DFT results

Task: estimate the PBEsol + dilute-defect thermodynamics result for AlAu in No. 11 (0.2 at.% excess Au, cell with β = 92°) (remark: the same calculation in r2SCAN missed its lab check on diffusion in compounds; a lower path may exist).
Answer: effective activation energy at 300 °C of diffusion by the Au vacancy, formation plus migration (across (100)) 2.72 eV, effective activation energy at 300 °C of diffusion by the Al antisite-vacancy pair, formation plus migration (across (100)) 4.55 eV, effective activation energy at 300 °C of diffusion by the Au antisite-vacancy pair, formation plus migration (across (100)) 1.34 eV, effective activation energy at 300 °C of diffusion by the divacancy, formation plus migration (across (100)) 2.52 eV and effective activation energy at 300 °C of diffusion by the Al interstitial, formation plus migration (across (100)) 2.97 eV